Simulation summary

* ZnFeS2 (space group P-4m2), temperature: 300: Boltzmann equation in r2SCAN r2SCAN Boltzmann-equation mean phonon linewidth relative to frequency at 300 K 1.67 %, relative coherence contribution to the lattice thermal conductivity at 300 K (BTE, r2SCAN) 0.48 %